Computed values

crystal & system & method & remark & result \\
\hline
OH-terminated α-cristobalite SiO2(101) with 4.9 single Si-OH groups per nm² & band of the torsion of OH bonded to Si (one mode per cell) at the reacting site before the step Si-O-H* + HfCl4 → Si-O-HfCl3* + HCl (earlier: SiCl4 binds at O-H and loses Cl as HCl, then H2O replaces the grafted group's Cl with OH, releasing HCl (three times)), computational cell 1.6 nm² in area & r2SCAN+rVV10 & not checked against measurements; less sure, as it couples to atoms that were held & infrared intensity (per cell, field normal to the surface) 0.4 km/mol \\
(0001)-oriented β-Si3N4 with 6.0 NH2 and 6.0 NH surface species per nm² & band of the twist of NH2 bonded to Hf and Si (mixed with the rock of NH2 bonded to Hf and Si; the lower in wavenumber of 2 such; one mode per cell) at the reacting site before the step N-HfCl(NH2)2* + NH3 → N-Hf(NH2)3* + HCl (earlier: HfCl4 binds at N-H and loses Cl as HCl, then NH3 replaces the grafted group's Cl with NH2, releasing HCl (twice)), computational cell 1.5 nm² in area & rev-vdW-DF2 & not checked against measurements & infrared intensity (per cell, field normal to the surface) 0.0 km/mol \\
hydroxylated hexagonal La2O3(0001) surface with 10.0 OH/nm² & band of the O-H stretch of weakly hydrogen-bonded OH bonded to Hf and two La (one mode per cell) at the reacting site after the step O-H* + O-HfCl3* → (O)2HfCl2* + HCl (earlier: HfCl4 binds at O-H and loses Cl as HCl), computational cell 1.2 nm² in area & rev-vdW-DF2 & not checked against measurements; one of several forms of this termination; the product may have lower forms & infrared intensity (per cell, field normal to the surface) 0.5 km/mol \\
hydroxylated α-Al2O3(0001), with 15.3 bridging OH per nm² & band of the bend of OH bonded to two Al (mixed with the Al-O stretch of O bonded to two Al and Zn; the 3rd highest in wavenumber of 4 such; 4 modes per cell) at the reacting site after the step O-SiMe3* + ZnEt2 → O-ZnEt* + SiMe3Et (earlier: SiMe3(NMe2) binds at O-H and loses NMe2 as HNMe2), 1.4 nm² cell & GGA-PBEsol & not checked against measurements; another conformer than in r2SCAN+rVV10; the product may have lower forms; less sure, as it couples to atoms that were held; rough, from few k-points & infrared intensity (per cell, summed over both in-plane directions) 880 km/mol \\
bare Ru(0001) & band of the wag of CH2 bonded to C and three Ru (mixed with the twist of CH2 bonded to C and three Ru; antisymmetric deformation of CH3 bonded to C; one mode per cell) at the reacting site before the step Et* + H* → C2H6 (earlier: C2H6 dissociates at a bond to H), 1.0 nm² cell & r2SCAN+rVV10 & not checked against measurements & infrared intensity (per cell, field normal to the surface) 1.9 km/mol \\
otherwise H-saturated Si(110) surface & band of the bend of SiH bonded to Ge and two Si (mixed with the bend of SiH bonded to three Si; 3 modes per cell) beside the reacting site before the step SiH2Cl2(g) → SiHCl2* + H* (at two bonded surface atoms (bare Ge and bare Ge)), computational cell 1.3 nm² in area & r2SCAN+rVV10 & not checked against measurements & infrared intensity (per cell, field normal to the surface) 2.5 km/mol \\
a-InGaZnO4 with 6.9 surface OH sites per nm² & band of the bend of OH bonded to Ga and In (the highest in wavenumber of 3 such; one mode per cell) at the reacting site after the step O-H* + O-SiH2(NEt2)* → (O)2SiH2* + HNEt2 (earlier: SiH2(NEt2)2 binds at O-H and loses NEt2 as HNEt2), computational cell 1.2 nm² in area & GGA-PBEsol & not checked against measurements; one small patch, and a learned potential made the glass; the product may have lower forms & infrared intensity (per cell, field normal to the surface) 5.1 km/mol \\
bare GaAs(110) & band of the torsion of CH3 bonded to N (one mode per cell) at the reacting site after the step SiMe3(NMe2) → SiMe3* + NMe2*, computational cell 1.4 nm² in area & rev-vdW-DF2 & not checked against measurements; the product may have lower forms & infrared intensity (per cell, field normal to the surface) 0.4 km/mol \\
hydroxylated (-111) surface of monoclinic HfO2 with 2.3 terminal OH/nm² and 2.3 bridging OH/nm² & band of the Si-O stretch of O bonded to three Hf and Si (mixed with the Hf-O stretch of O bonded to Hf and Si; one mode per cell) at the reacting site after the step O-H* + Si(nPr)Cl3 → O-Si(nPr)Cl2* + HCl, computational cell 1.3 nm² in area & r2SCAN+rVV10 & not checked against measurements; the product may have lower forms & infrared intensity (per cell, field normal to the surface) 76 km/mol \\
4H-SiC(0001) surface with each topmost Si atom terminated by one OH group & band of the symmetric Mo-O stretch of O bonded to Mo (one mode per cell) at the reacting site after the step O-H* + MoO2Cl2 → O-MoO2Cl* + HCl, computational cell 1.0 nm² in area & r2SCAN+rVV10 & not checked against measurements; an idealized termination; the product may have lower forms & infrared intensity (per cell, field normal to the surface) 2.0 km/mol \\
clean Si0.25Ge0.75(001)(2×1) & band of the symmetric P-H stretch of PH2 bonded to Si (one mode per cell) at the reacting site after the step PH3(g) → PH2* + H* (at the two atoms of one dimer (bare Si and bare Si)), computational cell 2.5 nm² in area & GGA-PBEsol & not checked against measurements; the product may have lower forms; rough, from few k-points & infrared intensity (per cell, summed over both in-plane directions) 6.4 km/mol \\
AlN(10-10) passivated with one NH2 group on every outermost Al and one H atom on every outermost N & band of the rock of NH2 bonded to Al and Hf (one mode per cell) at the reacting site after the step N-H* + HfCl4 → N-HfCl3* + HCl, computational cell 0.9 nm² in area & GGA-PBEsol & not checked against measurements; the product may have lower forms; less sure, as it couples to atoms that were held & infrared intensity (per cell, field normal to the surface) 1.0 km/mol \\
clean (111) surface of iridium & band of the skeletal bend at CH bonded to two C and Pt (mixed with the skeletal bend at C bonded to three C; the higher in wavenumber of 2 such; one mode per cell) at the reacting site after the step Pt(MeCp)Me3 → Pt(MeCp)Me2* + Me*, computational cell 1.0 nm² in area & GGA-PBEsol & not checked against measurements; other bonds also changed, which the equation doesn't show; the product may have lower forms & infrared intensity (per cell, field normal to the surface) 2.0 km/mol \\
clean (110) surface of tantalum & band of the bend of CH bonded to two C and two Ta (mixed with the skeletal bend at CH bonded to two C and two Ta; the 8th highest in wavenumber of 9 such; one mode per cell) at the reacting site after the step RuCp2 → Ru(C5H5)* + C5H5*, computational cell 1.2 nm² in area & rev-vdW-DF2 & not checked against measurements; the product may have lower forms & infrared intensity (per cell, field normal to the surface) 1.8 km/mol \\